DFT results

Within r2SCAN, P21/c ZrO₂ (epitaxially strained to the (001) plane of the polar phase at -1% biaxial strain, in its own lowest-energy orientation) (remark: not checked against measurements) is found to have a pseudocubic lattice parameter, shortest axis of 5.021 angstrom, an intermediate pseudocubic lattice constant of 5.233 angstrom and a longest pseudocubic lattice parameter of 5.351 angstrom.
The band of the Al-O stretch of O bonded to two Al and Hf (mixed with the skeletal bend at Al bonded to six O; one mode per cell) at the reacting site after the step HfCl4 → HfCl3* + Cl* on α-Al₂O₃(0001) surface without adsorbates (1.4 nm² surface cell) was studied in rev-vdW-DF2 (remark: such values missed their lab check in r2SCAN+rVV10; the product may have lower forms; less sure, as it couples to atoms that were held), where its harm. freq. equals 720 cm-1.
Ni on In's site in bixbyite In2O3 in Ia-3 (on the In site with 6 O neighbours at a mean 2.18 Å, net spin 1 μB at charge 0 and 2 μB at charge -1) was studied in HSE06 (remark: the host also self-traps holes; such energies were too low in their lab check), where its E_em for hole capture at q = -1 (vertical, if radiative) equals 0.48 eV.
One H2O molecule in amorphous SiO2 (at one cell's bottleneck, in a ring of 11 Si and 11 O atoms, centred 2.18 Å from the nearest atom of the undisturbed glass, closest contact H to O 1.71 Å) was studied in r2SCAN on r2SCAN+rVV10 geometries (remark: the same calculation in r2SCAN+rVV10 missed its lab check on average over such films; a learned potential made the glass; a lower path may be missing; the top is approximate, as no saddle converged), where its energy barrier for permeation from the gas phase to the highest saddle point on the most favourable path through the glass equals 0.35 eV and its percolation barrier for diffusion through the glass, measured from the deepest site equals 0.75 eV.